Simulation summary

When S substituting for O in cubic lanthanum sesquioxide (space group Ia-3) is calculated with HSE06, the shortest S–O separation, defect charge +6 is 1.52 Å, the S dopant offset from the lattice site at q = +6 is 2.61 Å, the shortest S–O separation, defect charge +2 is 1.70 Å, the S dopant offset from the lattice site at q = +2 is 1.79 Å, the shortest S–La separation, defect charge 0 is 2.67 Å and the S dopant offset from the lattice site at q = 0 is 0.46 Å. We ran HSE06 on S substituting for O in hafnium zirconate (HfZrO₄) (space group P2₁) (ordered alloy structure, 2a position with a local environment of 2 Zr, 1 Hf and 1 O, site–neighbour distances averaging 2.21 Å) and found that its shortest S–O separation, defect charge +6 is 1.55 Å and its S dopant offset from the lattice site at q = +6 is 1.41 Å. When S substituting for O in low quartz (silicon(IV) oxide) is calculated with r2SCAN, the shortest S–O separation, defect charge +2 is 1.79 Å and the S dopant offset from the lattice site at q = +2 is 1.03 Å.